Computed values

| Compound | Case | Method | Remark | Result |
|---|---|---|---|---|
| hydrogen-terminated germanium (110) with one hydrogen atom on each outermost germanium atom | - | r²SCAN ΔSCF on r²SCAN+rVV10 geometries | a 3p hole stands in for the 3d one | EB(Ge 3d5/2) (interior site ~4 Å deep, E_vac = 0, calibrated to one experimental line) 33.66 eV |
| bare Mo(110) surface | reaction C4H4N* + H2 → pyrrole + H* at a full inhibitor layer of pyrrole (bound by pyrrole → C4H4N* + ½ H2; 4.6 per nm²), 1.54 nm² slab cell, gas phase at 10 Pa | transition-state theory on r²SCAN+rVV10 | this method missed its lab check on layers' densities and losses; a higher saddle may lie on the way | kB T² d ln k/dT for the reaction from the adsorbed state at 250 °C 0.63 eV; log10 of the forward prefactor in s⁻¹ at 250 °C, with the adsorbed state as the initial state 10.9; common logarithm of the forward reaction rate coefficient (per second, from the adsorbed state) at 250 °C 4.9; decadic logarithm of the reverse reaction rate constant, k in s⁻¹, at 250 °C 4.5; log10 of the reactive sticking probability at 250 °C -8.0 |
| pristine TiN(100) | reaction MoOCl4 → MoOCl3* + Cl* at a full inhibitor layer of pyridine (bound by pyridine → C5H4N* + ½ H2; 4.5 per nm²), less one molecule per cell,, 1.78 nm² supercell | optB88-vdW//r²SCAN+rVV10 | not checked against measurements | final-state energy with products adsorbed, relative to reactants at infinite separation -2.45 eV |
| gaseous AlMe(tBu)⁺ | singlet, cation of: (tert-butyl)(methyl)aluminium | ωB97X-D3(BJ) | - | Hirshfeld atomic charge of Al 0.89 e; total Hirshfeld charge of the methyl group 0.00 e; q_Hirshfeld(tBu) 0.12 e |